Simulation summary

beta-gallium oxide (C2/m, No. 12), Liᵢ-Zn(Ga) complex, charge 0, on the Ga site with 6 O at 1.94 to 2.07 Å, atom: O with 2 Ga at 1.81 Å and 1 Zn at 1.91 Å, 1.9 Å from the defect by PBEsol ΔSCF on r2SCAN geometries (remark: such values missed their lab check) -> O 1s binding energy shift with respect to the corresponding site in the pristine bulk -0.36 eV, O 1s core-level binding energy shift relative to the average over O sites in the perfect crystal -0.26 eV
Si(OSiH₃)(SiH₃)₂-H + H2O (aq, NH₃-assisted), Si-H bond cleavage (native oxide of Si cluster), 3 further explicit waters, etchant at 1 mol/L, associative path by PBE0-D3(BJ)/SMD//B3LYP-D4 (remark: this method missed its lab check) -> Gibbs energy change ΔG for forming the prereaction complex from the separated reactants at 25 °C 28.6 kJ mol⁻¹, Gibbs free energy of the first transition state (Si-O bond formation and H transfer) relative to the separated reactants at 25 °C 44.1 kJ mol⁻¹, G(adduct intermediate) − G(separated reactants) at 25 °C 38.6 kJ mol⁻¹, ΔG(TS2, Si–H cleavage + H transfer) vs. separated reactants at 25 °C 56.6 kJ mol⁻¹, ΔG(separated reactants → product complex) at 25 °C -57.3 kJ mol⁻¹
reaction Ir(MeCp)(chd)* → Ir(MeCp)* + chd* on Ir(211) precovered with 1.6 (MeCp) per nm², 1.82 nm² cell, chd: 1,3-cyclohexadiene by optB88-vdW//rev-vdW-DF2 (remark: the same calculation in rev-vdW-DF2 missed its lab check on clean surfaces' barriers) -> apparent activation energy relative to the gas-phase reactant -1.76 eV
monoclinic HfO₂(001) slab supported on non-crystalline SiO₂, O atom (bonded to 1 H at 1.03 Å, 1 Si at 1.63 Å and 1 Hf at 2.17 Å; bonded to the added H; 0.8 Å into the amorphous SiO2 from the interface) at interstitial H (charge +1; 0.6 Å into the amorphous SiO2 from the interface) in a stack by HSE06 (remark: one small model of the interface) -> net charge on O from ground-state IAO population analysis -0.80 e
Si₃H₈* → SiH₃SiH₂* + SiH₃* on Si-terminated CoSi₂(111) with 6.3 CH₂CHCH₂ nm⁻² preadsorbed, 1.12 nm² cell by r2SCAN+rVV10//rev-vdW-DF2 (remark: the same calculation in rev-vdW-DF2 missed its lab check on clean surfaces' barriers; the surface itself rearranges; the search may have missed a lower arrangement of the layer; no saddle, and the path may rise further) -> E_max(proposed path) − E(adsorbed reactant) 2.91 eV, energy of the highest point on the proposed path relative to the gas-phase reactant 2.47 eV
hydroxylated α-cristobalite SiO₂(101) (single silanols, 4.9 OH/nm²), band of the antisymmetric C-H stretch of CH3 bonded to Si (6 modes per cell) at the reacting site before the step O-SiMe3* + Si2Cl6 → O-Si(SiCl3)Cl2* + SiMe3Cl (earlier: SiMe3(NMe2) binds at O-H and loses NMe2 as HNMe2; SiCl3 = trichlorosilyl), 1.6 nm² cell by r2SCAN+rVV10 -> mean length of the bonds involved in the stretch 1.095 Å, longitudinal interatomic force constant (Cartesian IFC) of the bond 30.0 eV/Å²
bare (10-10) face of AlN, surface Al atom (bonded to H and 3 N; 0.1 Å below the adsorbate-free surface's top heavy atom) beside intact adsorbed SiH3(NMe2), coverage 1.08 per nm² by r2SCAN ΔSCF on r2SCAN+rVV10 geometries (remark: its lab check passed, but had no case like this; its calibration, in a metal, may not carry over; at best metastable, as a reacted form is lower) -> BE(Al 2p3/2) relative to E_vac of the surface prior to adsorption (single-line experimental calibration) 77.39 eV
monoclinic hafnium oxide (P2₁/c, No. 14), point defect Cr(Hf), charge -1, 3 unpaired electrons, no free-carrier scattering, 1e20 defects/cm³, averaged over directions by HSE06 (partly with r2SCAN force constants) + T-matrix and Boltzmann transport (remark: the same calculation in r2SCAN missed its lab check on dopants that give free carriers; the defect's scattering is probably a little low; leaves out scattering by the defect's spin or reorientation; the host's anharmonic force constants fit less well than usual) -> phonon heat conductivity at a temperature of 200 K 18.5 W m-1 K-1, phonon heat conductivity at a temperature of 400 K 8.90 W m-1 K-1, phonon heat conductivity at a temperature of 600 K 6.08 W m-1 K-1
diamond cubic silicon (Fd-3m, No. 227), Niᵢ-B(Si) complex, charge 0, spin 1/2, about Cs symmetry, nucleus: Si with 4 Si at 2.36 to 2.44 Å and 1 Ni at 2.44 Å, 2.44 Å from the atom with the most spin, mean of 2 alike by HSE06 (remark: the isotropic part lacks core polarization) -> ²⁹Si principal hyperfine coupling constant (smallest in magnitude) -2.96 MHz, ²⁹Si A-tensor principal component of second-largest magnitude -5.29 MHz, largest-magnitude principal component of A(²⁹Si) -14.2 MHz
zinc-blende gallium phosphide, Hᵢ-S(P) complex, charge 0, C3v symmetry by r2SCAN -> bond length r(H–Ga) at the defect centre (64-site cell, one-point Brillouin-zone sampling) 1.619 Å, average distance between the defect S and its 3 neighbouring Ga atoms in a supercell of 64 lattice sites sampled at a single k-point 2.369 Å, net μ_spin 0 Bohr magnetons
ruthenium aluminide (RuAl) (Pm-3m, No. 221), randomly placed W atoms on Al sites, 11.8 per 100 lattice sites, or 24% of the Al sites by PBEsol -> typical dNN(W–W) 3.10 Å, typical dNN(W→Al) 2.95 Å, typical dNN(W→Ru) 2.53 Å, typical dNN(Al–Al) 2.95 Å, typical dNN(Al→Ru) 2.57 Å, typical dNN(Ru–Ru) 2.98 Å
a-In–Ga–Zn–O with cation ratio In:Ga:Zn = 2:1:2, O atom (bonded to 3 In and 1 Zn; 3.86 Å from the defect) at interstitial H (charge -1; as H on metal; nearest metals Zn at 1.6 Å, Ga at 2.9 Å, In at 3.0 Å, Zn at 3.0 Å and In at 3.5 Å) by r2SCAN (remark: such values missed their lab check; a learned potential made the glass; usually not the lowest form at this charge) -> ¹⁷O QCC (C_Q) 2.44 MHz, electric field gradient asymmetry parameter 0.63
O_i near the SiO₂/Al₀.₂₅Ga₀.₇₅N interfaces (polar faces of Al₀.₂₅Ga₀.₇₅N), 5.1 Å into the Al0.25Ga0.75N from interface 2, the N face, (000-1), of Al0.25Ga0.75N against SiO2, bonded to 2 Al + 2 Ga at charge +2, bonded to 3 Al at charge -2 by HISS (remark: one site in one model; shallow levels aren't counted; includes a wider rearrangement of the stack; the defect moves or rebonds away from this site) -> stable charge state at the VBM of Al₀.₂₅Ga₀.₇₅N 2 e, favored charge state under n-type-limit conditions, EF = EC of Al₀.₂₅Ga₀.₇₅N -2 e
S on C's site with added H near the interface of SiO2 on 4H-SiC(11-20), 2.2 Å into the 4H-SiC from interface 1 by r2SCAN (remark: one site in one model; the same calculation in HSE06 missed its lab check) -> (+1/-1) charge transition level above the VBM of 4H-SiC 2.44 eV
interstitial H near the Al₂O₃/Si(001) interface, 0.8 Å into the amorphous Al2O3 from interface 2, the lower (001) face of Si against Al2O3, bonded to 1 O at charge +1, bonded to 1 Si at charge -1 by HISS (remark: one site in one model; shallow levels aren't counted; its depth differs with its charge) -> most stable defect charge state with the Fermi energy at the top of the silicon valence band 1 e, defect charge state with the Fermi level at the Si conduction band edge -1 e
clean anatase (101) face of TiO₂, reaction TiCl4 → TiCl3* + Cl* (dissociative adsorption), 1.16 nm² cell by r2SCAN+rVV10 (remark: charges from the smooth valence density) -> total atomic charge from Bader analysis of the atoms that came from the gas, at the TS -0.08 e, summed Bader charge of the atoms from the gas phase in the adsorbed-product state -0.03 e